Computed values

At the DFT-PBEsol level, Ti$_5$Ni$_3$ (Im$\bar{3}$m) shows a cell volume per atom of 13.7 Å³ per atom. At the BEEF-vdW level, the (010) face of InGa$_4$As$_5$ (Cm) (6.1-Å-thick slab) shows a conduction band minimum below the vacuum level of 4.80 eV.